Calculated properties

According to DFT-PBEsol, Y4GaS3 (space group R-3m) has a density of 5.06 g/cm³, an energy above competing phases of 37 meV/atom and a states at Fermi level of 0.41 per eV per atom.
At the DFT-r2SCAN level, Li4Mg2GaAl (space group R3m, no. 160) shows a density of 2.04 g/cm³, an energy above competing phases of 56 meV/atom, a cohesive energy of 2.17 eV/atom and a states at Fermi level of 0.23 per eV per atom.
At the phonons alone in r2SCAN, at 300 K level, Zr3VBeB7 (space group P3m1, no. 156) shows a mean free path of electrons at 300 K in r2SCAN of 31.6 nm.
At the DFT-HSE06 level, WRuGe (space group F-43m, no. 216) shows a theoretical band gap of 0.4 eV.
According to DFT-r2SCAN, the (0001) surface plane of Sc4Zr3Ge2N10 (space group P-3m1, no. 164) has a surface energy of 0.1 J/m2.
According to r2SCAN+rVV10, Ba2SiP4 (space group I-42d) has an energy of formation of -1.0 eV/atom.
According to B3LYP, Li2Ti3Pt2AuAl3 (space group Imm2, no. 44) has an electronic permittivity of 19.30, a lowest optical vibration at Γ of 91 cm⁻¹ and a highest vibration at Γ, with the longitudinal shift of 439 cm⁻¹.
At the DFT-HSE06 level, Ba3MnO4(PO4) (space group R3m, no. 160) shows a theoretical least direct gap of 3.82 eV, a density of 5.25 g/cm³ and an energy above competing phases of 5 meV/atom.
At the DFT-r2SCAN level, CaYIr3Ga (space group R3m, no. 160) shows an energy of formation of -0.8 eV/atom.
According to r2SCAN+rVV10, AgGaHfS4 (space group Imma, no. 74) has a net moment of 0.0 μB/atom.
According to DFT-r2SCAN, Li2SiS3 (space group Cmc2_1, no. 36) has a density of 1.95 g/cm³, an energy above competing phases of -9 meV/atom and a cohesive energy of 3.99 eV/atom. When it is measured, the density is 1.97 g/cm³ (equilibrium orthorhombic, calculated from lattice parameters).
At the the Boltzmann equation for a metal (r2SCAN, scaled by Ziman's formula, with PBEsol's spin-orbit correction) level, ScPt2Zn (space group I4/mmm) (spin-orbit: if heavy) shows a phonon-limited resistivity at 77 K by Ziman's formula in r2SCAN, with any correction for spin-orbit coupling of 1.56 μΩ cm.
At the r2SCAN+U with independent particles and r2SCAN+U's gap, at long wavelengths level, KCuFe2O4 (space group P-6m2) shows a long-wave birefringence by independent particles of 0.166 and a long-wave refractive index by independent particles of 2.48.
According to r2SCAN+U, LiTiWO4 (space group P4_122, no. 91) has a density of 6.38 g/cm³.
According to r2SCAN+rVV10, zavaritskite (BiOF) (space group P4/nmm) has an energy of formation of -2.0 eV/atom.
According to DFT-r2SCAN, Hf3Zr2C2 (space group P2_1/m, no. 11) has a density of 10.14 g/cm³, an energy above competing phases of 26 meV/atom, a cohesive energy of 7.20 eV/atom and a states at Fermi level of 0.41 per eV per atom.
According to DFT-HSE06, Ge2AsTe2 (space group R3m) has a theoretical least direct gap of 0.50 eV.
At the r2SCAN+U+rVV10 level, Ba2SrNi3O9 (space group R-3c, no. 167) shows a volume of 12 Å³/atom.
At the DFT-r2SCAN level, titanite-type CaAlSiO4F shows a theoretical band gap of 6.2 eV.
According to DFT-PBEsol, AlN (space group F-43m) (temperature: 300, grain: 20) has a lattice thermal conductivity along c at 300 K by the Boltzmann equation in PBEsol of 288.81 W/(m K). When AlN (phase not stated) is measured, the thermal conductivity is 266 W/(m K) (ceramic, 293 K, sintered with Y2O3 96 h at 1900 C, no grain boundary phase left, 0.04 wt% O, laser flash).
At the strained cells' stresses (r2SCAN) level, hexaindium heptasulfide (In6S7) (space group P2_1/m, no. 11) (temperature: 900, bands: hse06, carriers: holes, doping: 19) shows a longitudinal modulus, as AMSET was given it of 74 GPa.
According to r2SCAN's bands fitted to HSE06's (with spin-orbit coupling), OsGa2 (space group I4/mmm, no. 139) has a band gap of the bands used, in HSE06 with spin-orbit coupling, negative for an overlap of 0.51 eV.
According to DFT-r2SCAN, HfBeGe (space group P6_3/mmc, no. 194) has a shear modulus of 112 GPa and a Young's modulus of 268 GPa.
According to DFT-PBEsol, the (101) surface plane of TiVTc4 (space group P4/mmm, no. 123) has a surface energy of 3.2 J/m2.